First-principles data

LaPt2Ni3 [P6/mmm] | HSE06 (remark: doubtful: the run may have ended in a false, metastable or unconverged electronic or spin state) | density of states N(E) averaged over approximately EF ± 0.4 eV: 0.282 states/eV per atom | electron spin polarization in an energy window around EF: -11.47 % | largest local magnetic moment (spin contribution): 1.044 μ_B
MgPt2Ga [I4/mmm], Zn on the Mg site (Zn_Mg), on 1 of 8 sublattice sites | HSE06 | density of states N(E) averaged over approximately EF ± 0.4 eV: 0.195 states/eV per atom
LaRuGe [P4/nmm], neutral Ru-site vacancy (V_Ru), 24-atom simulation cell | rev-vdW-DF2 | density of states N(E) averaged over approximately EF ± 0.4 eV: 0.754 states/eV per atom
Ir3Ni4 [I4/mmm], Rh on the Ir site (Rh_Ir) (next to 8 Ir and 4 Ni), on 1 of 15 sublattice sites | r²SCAN | density of states N(E) averaged over approximately EF ± 0.4 eV: 1.436 states/eV per atom